Calculated properties

Within r2SCAN+rVV10, 1L-WS2 on a Td-MoTe2 electrode is found to have an ideal work of separation (unrelaxed) of 0.270 J/m², a sheet-to-surface distance of 3.449 Å, a work function Φ of the contact of 4.731 eV and a sheet-induced vacuum level shift of 0.063 eV.
Within r2SCAN+rVV10, Fm-3m Pt(100) on F-43m NbFeSb(100) is found to have a shortest film–substrate distance of 2.38 Å and an interface dipole potential of 2.07 eV.
Within r2SCAN+rVV10, Fm-3m PbS(100) on P-4m2 InGaP2(100) [zincblende (110)] is found to have a W_sep of 0.47 J/m², a shortest film–substrate distance of 2.12 Å and an interface dipole potential of -1.19 eV.
Sr2ZnN2 (001) covered by TaO2 (110) was studied in r2SCAN+rVV10, where its shortest film–substrate distance equals 2.55 Å and its interface dipole potential equals 2.87 eV.
a MoNi3/3C-SiC (100) Schottky junction was studied in r2SCAN with HSE06 band edges (remark: this method failed its lab check), where its electron injection barrier equals 0.88 eV and its hole injection barrier equals 1.34 eV.
BeF2 (10-10) covered by Li (110) was studied in r2SCAN+rVV10, where its shortest film–substrate distance equals 1.84 Å and its interface dipole potential equals -0.85 eV.
the a-Ta0.7In0.3O2.2/GaN interface was studied in r²SCAN (remark: a learned potential made the glass), where its mass density of the insulator equals 6.714 g/cc and its gate dielectric optical permittivity ε_opt equals 3.794.
Within r2SCAN with HSE06 band edges, crystalline MoNbN2 on amorphous ZrO2 with 7 O/nm² between them (remark: a learned potential made the glass; doubtful) is found to have a hole injection barrier of 2.782 eV.